Calculated properties

We ran LDA on the Fe_Zn defect (next to 3 Se and 1 Te) in Zn5Se4Te [Cm] (1 in 15) and found that its total magnetic moment per cell is 4 Bohr magnetons and its maximum local spin moment is 3.062 Bohr magnetons. When Pb substituting for Cu in KCuS [Pnma] (1 in 8) is calculated with LDA (remark: doubtful), the total magnetic moment per cell is 0.333 Bohr magnetons and the maximum local spin moment is 0.147 Bohr magnetons. We ran SCAN on the v_As^{0} defect (next to 4 Al) in GaAl3PAs3 [Pmm2] (32-atom cell) and found that its total magnetic moment per cell is 1 Bohr magnetons and its maximum local spin moment is 0.087 Bohr magnetons. We ran r²SCAN on Ni substituting for V in MgV2O4 [I41/amd] (1 in 8) (remark: doubtful: the smearing may have much effect on the result) and found that its total magnetic moment per cell is 0.494 Bohr magnetons. When the Fe_Tc defect in LiCa2TcH6 [Fm-3m] (1 in 4) is calculated with r²SCAN, the total magnetic moment per cell is 1 Bohr magnetons and the maximum local spin moment is 0.775 Bohr magnetons. We ran PBEsol on the Sb_Te defect (next to 2 Cd and 2 Zn) in CdZn3STe3 [Pmm2] (1 in 12) (remark: doubtful: the moment doesn't fit the electron count, so bands are partly filled on this k-mesh) and found that its total magnetic moment per cell is 0.556 Bohr magnetons and its maximum local spin moment is 0.105 Bohr magnetons. We ran r²SCAN+D3(BJ) on Sc substituting for Zn in wurtzite ZnSe [P63mc] (1 in 24) (remark: doubtful: the moment doesn't fit the electron count, so bands are partly filled on this k-mesh) and found that its total magnetic moment per cell is 0.750 Bohr magnetons and its maximum local spin moment is 0.466 Bohr magnetons. We ran PBEsol on the Re_Ga defect in delafossite copper gallium oxide (25% Re) (remark: doubtful: the moment doesn't fit the electron count, so bands are partly filled on this k-mesh) and found that its total magnetic moment per cell is 2.139 Bohr magnetons and its maximum local spin moment is 1.250 Bohr magnetons.